Q: What does rev-vdW-DF2 give for the band of the bend of CH bonded to two C and Hf (mixed with the C-C stretch of CH bonded to two C and Hf; the 3rd highest in wavenumber of 5 such; 2 modes per cell) at the reacting site before the step O-Hf(C5H5)(OH)2* + H2O → O-Hf(OH)3* + CpH (earlier: HfCp(NMe2)3 binds at O-H and loses NMe2 as HNMe2, then H2O replaces the grafted group's NMe2 with OH, releasing HNMe2 (twice)) on (101) surface of α-cristobalite SiO<sub>2</sub> with 4.9 Q³ silanols/nm² (1.6 nm² supercell) (remark: such values missed their lab check in r2SCAN+rVV10)?
A: The harmonic band position averaged over modes with intensities as weights is 1005 cm⁻¹.

Q: What does r2SCAN+rVV10 give for the band of the rock of NH2 bonded to Hf and Si (mixed with the Si-N stretch of NH2 bonded to Hf and Si; one mode per cell) at the reacting site before the step N-HfCl(NH2)2* + NH3 → N-Hf(NH2)3* + HCl (earlier: HfCl4 binds at N-H and loses Cl as HCl, then NH3 replaces the grafted group's Cl with NH2, releasing HCl (twice)) on β-Si3N4(0001) with 6.0 NH2 and 6.0 NH per nm² (1.5 nm² cell) (remark: such values missed their lab check in r2SCAN+rVV10; less sure, as it couples to atoms that were held)?
A: The ν̃_harm is 843 cm⁻¹.

Task: estimate the rev-vdW-DF2 result for the band of the bend of OH bonded to Ga and In (the highest in wavenumber of 3 such; one mode per cell) at the reacting site after the step O-H* + AlMe3 → O-AlMe2* + CH4 on amorphous InGaZnO<sub>4</sub> with a surface OH density of 6.9 nm⁻² (1.2 nm² supercell) (remark: such values missed their lab check in r2SCAN+rVV10; one small patch, and a learned potential made the glass; the product may have lower forms).
Answer: ν̃_harm 1029 cm⁻¹

Q: What does r2SCAN+rVV10 give for the band of the antisymmetric deformation of CH3 bonded to O (4 modes per cell) at the reacting site after the step Si-H* + SiPh(OMe)3 → Si-SiPh(OMe)2* + MeOH on Si(100)-(2×1):H with one H bonded to each Si of every dimer (1.2 nm² supercell) (remark: the product may have lower forms)?
A: The harmonic band position averaged over modes with intensities as weights is 1479 cm⁻¹ and the harmonic frequency ω of the deuterated analog (D for H) is 1066 cm⁻¹.

Task: estimate the RPBE at r2SCAN's lattice result for Si on Ga's site next to a vacancy of Ga in wurtzite GaN (P63mc) (charge -2, C1 symmetry, local vibrational mode: the highest of 6 found about its light atoms, mainly a stretch of N-Si) (remark: the defect has a further local mode, which wasn't calculated).
Answer: ν<sub>harm</sub> 933 cm⁻¹